Computed values

When the ionization of [Zn(C2H3N3)(H2O)5]²⁺ in water to H⁺ and the conjugate base [Zn(C2H2N3)(H2O)5]⁺ (ligand, in any protonation state: 1,2,4-triazole) is calculated with ωB97M-V/C-PCM//B3LYP-D4 with no outer waters and a literature proton hydration energy (remark: the same calculation in ωB97M-V/SMD missed its lab check), the dissociation constant (pKa, 25 °C) is 5.1. We ran PBE0-D3(BJ)/SMD//B3LYP-D4 with 12 explicit outer waters on [Ge(C2O4)(OH)3(H2O)]⁻ = [Ge(C2O4)(OH)4]²⁻ + H⁺ (aqueous) (ligand, in any protonation state: oxalate) (remark: the same calculation in ωB97M-V/SMD missed its lab check; the method's mean absolute error on like measurements is 2.2 log units) and found that its dissociation constant (pKa, 25 °C) is 6.0. When [Pb(OH)2(H2O)2] = [Pb(OH)3]⁻ + H2O + H⁺ in water is calculated with DLPNO-CCSD(T)/CBS//B3LYP-D4 plus ωB97M-V/SMD solvation with no outer waters and a literature proton hydration energy (remark: the same calculation in ωB97M-V/SMD missed its lab check; the method's mean absolute error on like measurements is 4.4 log units), the dissociation constant (pKa, 25 °C) is 12.8. We ran PBE0-D3(BJ)/SMD//B3LYP-D4 with no outer waters and a literature proton hydration energy on the aqueous equilibrium [LaCl(H2O)7]²⁺ + H2O ⇌ [LaCl(OH)(H2O)7]⁺ + H⁺ (remark: the same calculation in ωB97M-V/SMD missed its lab check; the method's mean absolute error on like measurements is 4.1 log units) and found that its dissociation constant (pKa, 25 °C) is 14.7. We ran r2SCAN-D4/SMD//B3LYP-D4 with no outer waters and a literature proton hydration energy on the aqueous equilibrium HNO3 ⇌ NO3⁻ + H⁺ (ligand, in any protonation state: nitrate) (remark: the same calculation in ωB97M-V/SMD missed its lab check; the method's mean absolute error on like measurements is 3.4 log units) and found that its dissociation constant (pKa, 25 °C) is -3.4. We ran ωB97M-V/SMD//B3LYP-D4 with 12 explicit outer waters plus a DLPNO-CCSD(T) correction found without them on the aqueous equilibrium [MoO2(O2)(OH)]⁻ ⇌ [MoO3(O2)]²⁻ + H⁺ (ligand, in any protonation state: peroxide) (remark: the same calculation in ωB97M-V/SMD missed its lab check; the method's mean absolute error on like measurements is 1.9 log units) and found that its dissociation constant (pKa, 25 °C) is 8.3. When [GaF3(H2O)3] = [GaF3(OH)(H2O)2]⁻ + H⁺ in aqueous solution is calculated with LC-ωPBE-D3(BJ)/SMD//B3LYP-D4 with no outer waters and a literature proton hydration energy (remark: the same calculation in ωB97M-V/SMD missed its lab check; the method's mean absolute error on like measurements is 4.1 log units), the dissociation constant (pKa, 25 °C) is 8.6. When the aqueous equilibrium C10H13N2O8³⁻ ⇌ C10H12N2O8⁴⁻ + H⁺ (ligand, in any protonation state: ethylenediaminetetraacetate) is calculated with LC-ωPBE-D3(BJ)/SMD//B3LYP-D4 with no outer waters and a literature proton hydration energy (remark: the same calculation in ωB97M-V/SMD missed its lab check; the method's mean absolute error on like measurements is 3.8 log units), the dissociation constant (pKa, 25 °C) is 18.1. We ran ωB97M-V/C-PCM//B3LYP-D4 with no outer waters and a literature proton hydration energy on the aqueous equilibrium HI ⇌ I⁻ + H⁺ (remark: the same calculation in ωB97M-V/SMD missed its lab check) and found that its dissociation constant (pKa, 25 °C) is -11.7. When [Ga(C6H5O7)(H2O)3] = [Ga(C6H5O7)(OH)(H2O)2]⁻ + H⁺ in aqueous solution (ligand, in any protonation state: citrate) is calculated with ωB97M-V/SMD//B3LYP-D4 with no outer waters and a literature proton hydration energy (remark: this method missed its lab check; the method's mean absolute error on like measurements is 4.1 log units), the dissociation constant (pKa, 25 °C) is 1.7 and the ΔrG° at 25 °C is 9.8 kJ mol⁻¹. When [WO(OH)3(H2O)2] = [WO(OH)4(H2O)]⁻ + H⁺ in aqueous solution is calculated with r2SCAN-D4/SMD//B3LYP-D4 with no outer waters and a literature proton hydration energy (remark: the same calculation in ωB97M-V/SMD missed its lab check; the method's mean absolute error on like measurements is 4.0 log units), the dissociation constant (pKa, 25 °C) is 3.3. We ran PBE0-D3(BJ)/SMD//B3LYP-D4 with 12 explicit outer waters on aqueous dissociation ([Pb(H2O)6]^2+ = [Pb(OH)(H2O)4]^+ + H2O + H^+) (remark: the same calculation in ωB97M-V/SMD missed its lab check; the method's mean absolute error on like measurements is 2.2 log units) and found that its dissociation constant (pKa, 25 °C) is 4.5. When [Si(C6H5O2)(OH)3] = [Si(C6H4O2)(OH)3]⁻ + H⁺ in aqueous solution (ligand, in any protonation state: catecholate) is calculated with ωB97M-V/C-PCM//B3LYP-D4 with no outer waters and a literature proton hydration energy (remark: the same calculation in ωB97M-V/SMD missed its lab check), the dissociation constant (pKa, 25 °C) is 4.0. When the formation of neutral [Ir(OH)4(H2O)2] and H⁺ from the [Ir(OH)3(H2O)3]⁺ cation in water is calculated with r2SCAN-D4/SMD//B3LYP-D4 with no outer waters and a literature proton hydration energy (remark: the same calculation in ωB97M-V/SMD missed its lab check; the method's mean absolute error on like measurements is 4.0 log units), the dissociation constant (pKa, 25 °C) is 0.3. We ran LC-ωPBE-D3(BJ)/SMD//B3LYP-D4 with no outer waters and a literature proton hydration energy on the formation of neutral [MgF(OH)(H2O)4] and H⁺ from the [MgF(H2O)5]⁺ cation in water (remark: the same calculation in ωB97M-V/SMD missed its lab check; the method's mean absolute error on like measurements is 4.1 log units) and found that its dissociation constant (pKa, 25 °C) is 16.5. When [Cu(C6H4O2)(H2O)2] = [Cu(C6H4O2)(OH)(H2O)]⁻ + H⁺ in aqueous solution (ligand, in any protonation state: catecholate) is calculated with ωB97M-V/SMD//B3LYP-D4 with no outer waters and a literature proton hydration energy (remark: this method missed its lab check; the method's mean absolute error on like measurements is 4.1 log units; a ligand is largely a radical, so the oxidation state is only formal), the dissociation constant (pKa, 25 °C) is 3.9 and the ΔrG° at 25 °C is 22.5 kJ mol⁻¹. We ran ωB97M-V/SMD//B3LYP-D4 with no outer waters and a literature proton hydration energy on the ionization of [Ni(C2H8N2)(H2O)4]²⁺ in water to H⁺ and the conjugate base [Ni(C2H8N2)(OH)(H2O)3]⁺ (ligand, in any protonation state: ethylenediamine) (remark: this method missed its lab check; the method's mean absolute error on like measurements is 4.1 log units) and found that its dissociation constant (pKa, 25 °C) is 11.6 and its ΔrG° at 25 °C is 66.0 kJ mol⁻¹. We ran DLPNO-CCSD(T)/CBS//B3LYP-D4 plus ωB97M-V/SMD solvation with no outer waters and a literature proton hydration energy on [AsO2(OH)2]⁻ = [AsO3(OH)]²⁻ + H⁺ (aqueous) (remark: the same calculation in ωB97M-V/SMD missed its lab check; the method's mean absolute error on like measurements is 4.4 log units) and found that its dissociation constant (pKa, 25 °C) is 14.5. When the aqueous equilibrium [CdCl3(H2O)3]⁻ ⇌ [CdCl3(OH)(H2O)]²⁻ + H2O + H⁺ is calculated with ωB97M-V/SMD//B3LYP-D4 with 12 explicit outer waters (remark: this method missed its lab check; the method's mean absolute error on like measurements is 1.6 log units), the dissociation constant (pKa, 25 °C) is 10.9 and the ΔrG° at 25 °C is 62.3 kJ mol⁻¹. We ran ωB97M-V/C-PCM//B3LYP-D4 with no outer waters and a literature proton hydration energy on the ionization of [Ge(H2O)4]²⁺ in water to H⁺ and the conjugate base [Ge(OH)(H2O)3]⁺ (remark: the same calculation in ωB97M-V/SMD missed its lab check) and found that its dissociation constant (pKa, 25 °C) is -16.0. We ran r2SCAN-D4/SMD//B3LYP-D4 with 12 explicit outer waters on [WO(O2)2(OH)(H2O)]⁻ = [WO(O2)2(OH)2]²⁻ + H⁺ (aqueous) (ligand, in any protonation state: peroxide) (remark: the same calculation in ωB97M-V/SMD missed its lab check; the method's mean absolute error on like measurements is 2.6 log units) and found that its dissociation constant (pKa, 25 °C) is 8.5. When [Hf(OH)4(H2O)2] = [Hf(OH)5(H2O)]⁻ + H⁺ in aqueous solution is calculated with ωB97M-V/SMD//B3LYP-D4 with 12 explicit outer waters plus a DLPNO-CCSD(T) correction found without them (remark: the same calculation in ωB97M-V/SMD missed its lab check; the method's mean absolute error on like measurements is 1.9 log units), the dissociation constant (pKa, 25 °C) is 8.1. When [CrF4(H2O)2]⁻ = [CrF4(OH)(H2O)]²⁻ + H⁺ (aqueous) is calculated with ωB97M-V/SMD//B3LYP-D4 with no outer waters and a literature proton hydration energy (remark: this method missed its lab check; the method's mean absolute error on like measurements is 4.1 log units), the dissociation constant (pKa, 25 °C) is 11.9 and the ΔrG° at 25 °C is 68.0 kJ mol⁻¹. We ran PBE0-D3(BJ)/SMD//B3LYP-D4 with 12 explicit outer waters on [Ru(C4H4O6)(H2O)4]⁺ = [Ru(C4H3O6)(H2O)3] + H2O + H⁺ (aqueous) (ligand, in any protonation state: L-tartrate) (remark: the same calculation in ωB97M-V/SMD missed its lab check; the method's mean absolute error on like measurements is 2.2 log units) and found that its dissociation constant (pKa, 25 °C) is 1.3.